{"formula": "regular Si-Si bond with added 2 H near the interface of SiO2 on Si(001)", "case": "0.2 Å into the a-SiO2 from interface 2", "xc": "HSE06", "remark": "one site in one model; not checked against measurements", "binding energy (positive if bound) relative to 2 separate atoms of interstitial H 7.1 Å into the Si (Fermi level at the VBM of Si) [eV]": 1.22, "binding energy (positive if bound) relative to 2 separate atoms of interstitial H 7.1 Å into the Si (Fermi level at mid-gap of Si) [eV]": 2.35, "binding energy (positive if bound) relative to 2 separate atoms of interstitial H 7.1 Å into the Si (Fermi level at the CBM of Si) [eV]": 2.15}